compound  case  method  remark  isotropic ¹¹⁵In hyperfine coupling [MHz]  principal ¹¹⁵In hyperfine value (smallest in size) [MHz]  principal ¹¹⁵In hyperfine value (middle in size) [MHz]  principal ¹¹⁵In hyperfine value (largest in size) [MHz]
amorphous InGaZnO₄  In atom (neighbours O at 2.11, 2.15, 2.17, 2.17, 2.21 and 2.34 Å; nearest metal Zn at 3.06 Å; 5.49 Å from the defect) at an O vacancy holding one H (charge 0; as H on metal; the missing O was bonded to 1 In and 3 Zn; nearest metals In at 1.6 Å, Zn at 2.2 Å, Zn at 2.3 Å, Zn at 3.0 Å and In at 3.2 Å)  HSE06 on r2SCAN geometries  not checked against measurements; a learned potential made the glass; it may ionize in a larger cell; this method's Ga and In couplings were 30 to 70% too small in two measured radicals; the isotropic part lacks core polarization; this form is never the stable one in HSE06  191  186  187  200